With SevenNet-0 (machine-learned potential), we obtain for Ga<sub>2</sub>In<sub>3</sub>N<sub>3</sub>Sb<sub>2</sub> (Imm2) a bulk elastic modulus of 41 GPa.
With SevenNet-l3i5 (machine-learned potential), we obtain for Ti<sub>4</sub>Nb<sub>3</sub>Ge<sub>4</sub> (Immm) a bulk elastic modulus of 143 GPa.